Simulation summary

Pd$_{8}$Ni$_{3}$Pt (space group P1), uniaxial [100] strain of -0.8%
functional: r2SCAN
volume per atom: 14.2 A^3/atom

Y$_{6}$Al$_{2}$O (space group Fm-3m)
functional: PBEsol
ΔE$_{f}$: -0.86 eV atom⁻¹

InGaAl8As4P6 (space group No. 6), biaxial ε∥ = -1.5%, (001) plane
functional: PBEsol
remark: doubtful
electron effective mass: 0.33 m_e

Al$_{2}$WO$_{6}$ (space group P-31m)
functional: PBEsol
remark: without LO-TO splitting
highest Γ-point phonon frequency: 862 cm-1